Computed values

compound, case, method, remark, result
gaseous Se(NEt2)(OH), name: (diethylamido)(hydroxo)selenium, binary-encounter-Bethe (BEB) theory on Hartree-Fock orbitals with an ωB97M-V threshold, not checked against measurements, total ionization cross section at an incident electron energy of 10 eV 0.371 Å²; total ionization cross section at an incident electron energy of 12 eV 1.02 Å²; total ionization cross section at an incident electron energy of 15 eV 2.47 Å²; total ionization cross section at an incident electron energy of 20 eV 6.21 Å²; total ionization cross section at an incident electron energy of 30 eV 12.0 Å²; total ionization cross section at an incident electron energy of 50 eV 17.0 Å²
gaseous SeCl(NEtMe), name: chloro(ethylmethylamido)selenium, binary-encounter-Bethe (BEB) theory on G0W0 levels//ωB97X-D3(BJ), not checked against measurements, total ionization cross section at an incident electron energy of 10 eV 0.333 Å²; total ionization cross section at an incident electron energy of 12 eV 1.14 Å²; total ionization cross section at an incident electron energy of 15 eV 3.34 Å²; total ionization cross section at an incident electron energy of 20 eV 7.69 Å²; total ionization cross section at an incident electron energy of 30 eV 13.8 Å²; total ionization cross section at an incident electron energy of 50 eV 18.4 Å²
gaseous Se(NH2)(NEt2), name: amido(diethylamido)selenium, binary-encounter-Bethe (BEB) theory on Hartree-Fock orbitals with an ωB97M-V threshold, not checked against measurements, total ionization cross section at an incident electron energy of 10 eV 0.420 Å²; total ionization cross section at an incident electron energy of 12 eV 1.20 Å²; total ionization cross section at an incident electron energy of 15 eV 2.97 Å²; total ionization cross section at an incident electron energy of 20 eV 6.99 Å²; total ionization cross section at an incident electron energy of 30 eV 13.1 Å²; total ionization cross section at an incident electron energy of 50 eV 18.1 Å²
gaseous SeH(NiPr2), name: (diisopropylamido)hydridoselenium, binary-encounter-Bethe (BEB) theory on G0W0 levels//ωB97X-D3(BJ), not checked against measurements, total ionization cross section at an incident electron energy of 10 eV 0.540 Å²; total ionization cross section at an incident electron energy of 12 eV 1.42 Å²; total ionization cross section at an incident electron energy of 15 eV 4.08 Å²; total ionization cross section at an incident electron energy of 20 eV 9.80 Å²; total ionization cross section at an incident electron energy of 30 eV 17.8 Å²; total ionization cross section at an incident electron energy of 50 eV 24.0 Å²
gaseous GaMe2I, name: iododimethylgallium, binary-encounter-Bethe (BEB) theory on G0W0 levels//ωB97X-D3(BJ), not checked against measurements, total ionization cross section at an incident electron energy of 10 eV 0.226 Å²; total ionization cross section at an incident electron energy of 12 eV 1.48 Å²; total ionization cross section at an incident electron energy of 15 eV 3.54 Å²; total ionization cross section at an incident electron energy of 20 eV 7.20 Å²; total ionization cross section at an incident electron energy of 30 eV 11.8 Å²; total ionization cross section at an incident electron energy of 50 eV 14.9 Å²
gaseous FeMe2, name: dimethyliron, binary-encounter-Bethe (BEB) theory on G0W0 levels//ωB97X-D3(BJ), not checked against measurements, total ionization cross section at an incident electron energy of 10 eV 0.165 Å²; total ionization cross section at an incident electron energy of 12 eV 0.661 Å²; total ionization cross section at an incident electron energy of 15 eV 1.92 Å²; total ionization cross section at an incident electron energy of 20 eV 4.27 Å²; total ionization cross section at an incident electron energy of 30 eV 7.44 Å²; total ionization cross section at an incident electron energy of 50 eV 9.94 Å²
gaseous In(CF3), name: (trifluoromethyl)indium, binary-encounter-Bethe (BEB) theory on G0W0 levels//ωB97X-D3(BJ), not checked against measurements, total ionization cross section at an incident electron energy of 10 eV 0.178 Å²; total ionization cross section at an incident electron energy of 12 eV 0.477 Å²; total ionization cross section at an incident electron energy of 15 eV 1.05 Å²; total ionization cross section at an incident electron energy of 20 eV 2.50 Å²; total ionization cross section at an incident electron energy of 30 eV 5.16 Å²; total ionization cross section at an incident electron energy of 50 eV 8.07 Å²
gaseous Ta(SiMe3)F4, name: tetrafluoro(trimethylsilyl)tantalum, binary-encounter-Bethe (BEB) theory on G0W0 levels//ωB97X-D3(BJ), not checked against measurements, total ionization cross section at an incident electron energy of 10 eV 0.0538 Å²; total ionization cross section at an incident electron energy of 12 eV 0.470 Å²; total ionization cross section at an incident electron energy of 15 eV 1.72 Å²; total ionization cross section at an incident electron energy of 20 eV 6.12 Å²; total ionization cross section at an incident electron energy of 30 eV 13.0 Å²; total ionization cross section at an incident electron energy of 50 eV 19.0 Å²
gaseous Hf(SiH3)4, name: tetrakis(silyl)hafnium, binary-encounter-Bethe (BEB) theory on G0W0 levels//ωB97X-D3(BJ), not checked against measurements, total ionization cross section at an incident electron energy of 10 eV 0.457 Å²; total ionization cross section at an incident electron energy of 12 eV 1.88 Å²; total ionization cross section at an incident electron energy of 15 eV 6.23 Å²; total ionization cross section at an incident electron energy of 20 eV 12.9 Å²; total ionization cross section at an incident electron energy of 30 eV 20.8 Å²; total ionization cross section at an incident electron energy of 50 eV 24.8 Å²
gaseous TiCl3(NC4H8), name: trichloro(pyrrolidino)titanium, binary-encounter-Bethe (BEB) theory on G0W0 levels//ωB97X-D3(BJ), not checked against measurements, total ionization cross section at an incident electron energy of 10 eV 0.0559 Å²; total ionization cross section at an incident electron energy of 12 eV 0.476 Å²; total ionization cross section at an incident electron energy of 15 eV 3.69 Å²; total ionization cross section at an incident electron energy of 20 eV 9.81 Å²; total ionization cross section at an incident electron energy of 30 eV 18.4 Å²; total ionization cross section at an incident electron energy of 50 eV 25.2 Å²
gaseous MoO2Et, name: ethyldioxomolybdenum, binary-encounter-Bethe (BEB) theory on G0W0 levels//ωB97X-D3(BJ), not checked against measurements, total ionization cross section at an incident electron energy of 10 eV 0.123 Å²; total ionization cross section at an incident electron energy of 12 eV 0.567 Å²; total ionization cross section at an incident electron energy of 15 eV 1.97 Å²; total ionization cross section at an incident electron energy of 20 eV 4.90 Å²; total ionization cross section at an incident electron energy of 30 eV 9.15 Å²; total ionization cross section at an incident electron energy of 50 eV 12.8 Å²
gaseous PH2I, name: iodophosphine, binary-encounter-Bethe (BEB) theory on G0W0 levels//ωB97X-D3(BJ), not checked against measurements, total ionization cross section at an incident electron energy of 10 eV 0.122 Å²; total ionization cross section at an incident electron energy of 12 eV 1.10 Å²; total ionization cross section at an incident electron energy of 15 eV 2.93 Å²; total ionization cross section at an incident electron energy of 20 eV 5.56 Å²; total ionization cross section at an incident electron energy of 30 eV 8.65 Å²; total ionization cross section at an incident electron energy of 50 eV 10.3 Å²
gaseous OsOCl, name: chlorooxoosmium, binary-encounter-Bethe (BEB) theory on G0W0 levels//ωB97X-D3(BJ), not checked against measurements, total ionization cross section at an incident electron energy of 10 eV 0.178 Å²; total ionization cross section at an incident electron energy of 12 eV 0.788 Å²; total ionization cross section at an incident electron energy of 15 eV 2.05 Å²; total ionization cross section at an incident electron energy of 20 eV 4.53 Å²; total ionization cross section at an incident electron energy of 30 eV 7.70 Å²; total ionization cross section at an incident electron energy of 50 eV 10.2 Å²
gaseous AlMe3(NHMe2), name: (dimethylamine)trimethylaluminium, binary-encounter-Bethe (BEB) theory on G0W0 levels//ωB97X-D3(BJ), not checked against measurements, total ionization cross section at an incident electron energy of 10 eV 0.273 Å²; total ionization cross section at an incident electron energy of 12 eV 1.11 Å²; total ionization cross section at an incident electron energy of 15 eV 3.56 Å²; total ionization cross section at an incident electron energy of 20 eV 8.68 Å²; total ionization cross section at an incident electron energy of 30 eV 15.9 Å²; total ionization cross section at an incident electron energy of 50 eV 21.4 Å²
gaseous GaH3(PMe3), name: trihydrido(trimethylphosphine)gallium, binary-encounter-Bethe (BEB) theory on Hartree-Fock orbitals with an ωB97M-V threshold, not checked against measurements, total ionization cross section at an incident electron energy of 10 eV 0.0893 Å²; total ionization cross section at an incident electron energy of 12 eV 0.979 Å²; total ionization cross section at an incident electron energy of 15 eV 2.53 Å²; total ionization cross section at an incident electron energy of 20 eV 6.04 Å²
gaseous Pt(CO)3(PH3), name: tricarbonyl(phosphine)platinum, binary-encounter-Bethe (BEB) theory on G0W0 levels//ωB97X-D3(BJ), not checked against measurements, total ionization cross section at an incident electron energy of 10 eV 0.638 Å²; total ionization cross section at an incident electron energy of 12 eV 1.70 Å²; total ionization cross section at an incident electron energy of 15 eV 3.44 Å²; total ionization cross section at an incident electron energy of 20 eV 7.58 Å²; total ionization cross section at an incident electron energy of 30 eV 14.0 Å²; total ionization cross section at an incident electron energy of 50 eV 19.3 Å²